monoclinic CH8GaN [C2/c]; r2SCAN+rVV10; electric field gradient Vzz at N: -5.06 ×10²¹ V/m²; asymmetry parameter of the electric field gradient at N: 0.46; abs(CQ) for N: 2.50 MHz; N NQR frequency ν_NQR (highest line): 2.17 MHz; electric field gradient Vzz at Ga: 15.3 ×10²¹ V/m²; asymmetry parameter of the electric field gradient at Ga: 0.12
rhombohedral Ag3Sc3ZrS8 [R-3m]; r²SCAN; E(VB) − E(VB−1): 0.00 eV